Simulation summary

Pd2TeS3 [P21], (001) surface, 6.2 Å film by r2SCAN (remark: doubtful: the cells may differ in a second way, such as a distortion that only some of them made, so their differences needn't come from the stated change) → work function 5.13 eV